[HSE06] Ti3Te4, slab cut parallel to the (110) plane, thickness ≈ 7 Å, S substituted for the outermost Te (remark: doubtful): calculated bandgap energy = 0.56 eV
[HISS+SOC] Ta2WMo6, slab cut parallel to the (100) plane, approximately 12 Å thick, indexed in the ordered unit cell, with Ti on the outermost Mo sites: calculated bandgap energy = 0.00 eV
[HSE06] Rh3Ga(111) surface (Pm-3m), film thickness 8.8 Å: calculated bandgap energy = 0.00 eV
[HSE06] InTaO3(100) surface (C2/m), film thickness 9.5 Å: calculated bandgap energy = 1.48 eV
[HISS] RbLi2F3(100) surface (Immm), film thickness 7.7 Å: calculated bandgap energy = 8.48 eV
[r2SCAN] Zr2AlSi2(100) surface (Immm), film thickness 7.7 Å: calculated bandgap energy = 0.00 eV
[TPSS] PdAgO2 (P2/m) (remark: doubtful: the gap is so narrow that the bands may be crossed or inverted): calculated bandgap energy = 0.06 eV
[HSE06] RbInBiH (P3m1): calculated bandgap energy = 0.43 eV